rhombohedral Li$_{2}$Ni$_{5}$ZnAl$_{2}$ in R3m / PET-OMat, quasi-harmonic to first order (on a structure that the potential relaxed and DFT didn't) / orientationally averaged coefficient of linear thermal expansion α at 300 K from a machine-learned interatomic potential: 14.5 ppm/°C / average linear CTE (300–1000 K, MLIP): 15.9 ppm/°C / MLIP-predicted mode-averaged Gruneisen parameter at T = 300 K: 1.71 / MLIP-predicted coefficient of thermal expansion α$_{a}$ at 300 K: 14.7 ppm/°C / MLIP-predicted axial thermal expansion coefficient α$_{b}$ at 300 K: 14.7 ppm/°C / coefficient of linear thermal expansion parallel to c at 300 K (machine learning force field): 14.3 ppm/°C
tetragonal Cu$_{2}$Sb in P4/nmm / phonons alone in PBEsol, at 300 K / electron λ$_{mfp}$(300 K): 12.8 nm
pyrochlore-type La$_{2}$Zr$_{2}$O$_{7}$ / r2SCAN / ω$_{max}$(Γ) without LO-TO splitting: 737 1/cm / frequency of the most intense Raman mode in the 120–400 cm⁻¹ range: 293 1/cm / Raman scattering efficiency of the strongest peak in the 120–400 cm⁻¹ range: 366.4 10⁻⁹ per cm and steradian / differential Raman cross-section per unit volume summed over all non-LO lines between 120 and 400 cm⁻¹: 479.3 10⁻⁹ per cm and steradian / Raman area ratio A$_{peak}$/A$_{total}$ (strongest peak within 120–400 cm⁻¹ over full spectrum): 65 %
SrAuBi in P63mc / r2SCAN / net magnetic moment μ: 0.00 Bohr magnetons per atom
cubic Na$_{32}$O$_{15}$ in Im-3m / r2SCAN / mean atomic volume: 14.5 Å³/atom
orthorhombic TiTaB$_{4}$ in Immm / r2SCAN / mean atomic volume: 8.8 Å³/atom
rhombohedral AuAlS$_{2}$ in R-3m / r2SCAN / net magnetic moment μ: 0.00 Bohr magnetons per atom
trigonal AlGeSbTe in P3m1 / r2SCAN / mean atomic volume: 32.0 Å³/atom
tetragonal Pb$_{2}$ZrS$_{4}$ in I4/mmm / r²SCAN+rVV10 / mean atomic volume: 25.7 Å³/atom
rhombohedral Be$_{2}$B$_{2}$C in R-3m / r2SCAN / net magnetic moment μ: 0.00 Bohr magnetons per atom
trigonal As$_{2}$PTe$_{3}$I$_{3}$ in P31m / HSE06 / computed E$_{g}$^dir: 1.40 eV
orthorhombic Cs$_{2}$SrHgSb$_{2}$ in Pmc2$_{1}$ / HSE06 / computed E$_{g}$^dir: 0.65 eV